* zircon-type thorium orthogermanate (100), against: GaAs: band alignment in G0W0 (on r2SCAN's bands) ΔE_c relative to GaAs (G0W0) 2.03 eV, G0W0 valence band offset (hole barrier) from GaAs 3.23 eV, limiting energy barrier from GaAs calculated with one-shot GW 2.03 eV